Computed values

Within r2SCAN, ordered PdIn0.75Al0.25 [P4/mmm, No. 123] is found to have an ωp of 7.20 eV, a Fermi-surface rms average of vF of 10.4 ×10⁵ m/s, a figure of merit ρ0λ of 10.1 ×10⁻¹⁶ Ω m², a ħω_p,min of 6.64 eV, a largest intraband plasma frequency of 7.46 eV and a resistivity scaling figure of merit ρλ for the best axis of 9.27 ×10⁻¹⁶ Ω m².
InScO [R-3m, No. 166] was studied in r2SCAN, where its ωp equals 4.58 eV, its Fermi-surface rms average of vF equals 5.69 ×10⁵ m/s, its figure of merit ρ0λ equals 17.5 ×10⁻¹⁶ Ω m², its ħω_p,min equals 1.60 eV, its largest intraband plasma frequency equals 5.50 eV and its resistivity scaling figure of merit ρλ for the best axis equals 13.3 ×10⁻¹⁶ Ω m².
In3Nb4Zr2C3 [C2/c, No. 15] was studied in r2SCAN, where its ωp equals 2.83 eV, its Fermi-surface rms average of vF equals 3.85 ×10⁵ m/s, its figure of merit ρ0λ equals 26.2 ×10⁻¹⁶ Ω m², its ħω_p,min equals 1.93 eV, its largest intraband plasma frequency equals 3.21 eV and its resistivity scaling figure of merit ρλ for the best axis equals 21.2 ×10⁻¹⁶ Ω m².
Within r2SCAN, AlCu3 [I4/mmm, No. 139] is found to have an ωp of 8.70 eV, a Fermi-surface rms average of vF of 10.6 ×10⁵ m/s, a figure of merit ρ0λ of 7.22 ×10⁻¹⁶ Ω m², a ħω_p,min of 8.28 eV, a largest intraband plasma frequency of 8.91 eV and a resistivity scaling figure of merit ρλ for the best axis of 7.16 ×10⁻¹⁶ Ω m².